DFT results

formula	symmetry	case	functional	remark	result	observed
hexagonal MnTe (manganese telluride)	No. 194	applied [0001]–[11-20] shear of +3.38%	rSCAN	-	net moment 0.00 μB/atom	-
orthorhombic HfZrSi2O8	No. 25	pressure: 7.5 GPa	PBEsol	-	volume 9.6 Å³/atom	-
chalcopyrite CdSiAs2	-	-	PET-OMat-S (machine-learned potential)	-	volume 24.8 Å³/atom	-
Sr2Zr2O3Te3	Pmmm	-	PBE	-	density 5.190 g/cm³; mean distance to the nearest neighbour 2.589 Å; lattice constant a 5.345 Å; lattice constant b 5.801 Å; lattice constant c 8.136 Å; mean distance from the Te site to its 2 nearest neighbours 2.824 Å	-
monoclinic ordered Ga0.625Al0.375N	No. 8	-	PBEsol	-	hole mass (harmonic mean over directions) 0.550 m_e	-
rhombohedral ordered Al0.5In0.5N	No. 166	-	PBEsol	-	calculated band gap 1.93 eV	Al0.5In0.5N (alloy, wurtzite, P63mc): optical gap 2.56 eV (film, sputtered on sapphire, degenerate n-type 10^20-10^21 cm-3, Burstein-Moss shifted)
rhombohedral InGaNSb	No. 160	+2.4% (10-10) biaxial strain	PBEsol	-	density of states within about 0.2 eV of the Fermi level 0.251 states/eV per atom; mean in-plane stress, positive in tension 2.288 GPa	-
PbGe3SSe3	Pm	-	PBE0@PBE	-	calculated band gap 1.65 eV	-
Cr2MoN3	P-62m	P-62m order with 42% unlike pairs	r2SCAN	doubtful: it includes the strain energy of another functional's geometry	energy relative to the P-62m order with 50% unlike pairs -82.16 meV/atom	-
MoSe2	-	sheet, +3% biaxial strain in its plane	PBEsol	-	lowest optical phonon at the zone centre (negative if imaginary) 163.7 cm⁻¹	-
RuAg	P-6m2	-	SCAN	-	volume 15.3 Å³/atom	-
Sc2AlPAs2	P-6m2	-	SevenNet-l3i5 (machine-learned potential)	doubtful: it relaxed to a cell whose proportions differ from the given one's by over 8%	volume 30.2 Å³/atom	-
tetragonal LaBiAl2O6 (lanthanum bismuth aluminum oxide)	No. 121	+1.5% (001) biaxial strain	PBE	-	energy relative to the unstrained cell 4.068 meV/atom; mean in-plane stress, positive in tension 4.064 GPa	-
B2 ZrRu	No. 221	-	WC	-	density of states within about 0.2 eV of the Fermi level 0.316 states/eV per atom	-
Li2PbGeSe4	I-4	-	PBE+D3(BJ)	-	volume 27.3 Å³/atom	-
tetragonal intermetallic BaZrPb6	No. 123	lattice fixed to that of BaZrIn6	PBE	-	density of states within about 0.2 eV of the Fermi level 0.617 states/eV per atom	-